First-principles data

Within DFT-PBE, the (11-20) surface of HfWN2 (space group P-6m2) (5.9 Å film) is found to have a surface energy of 1.58 J/m².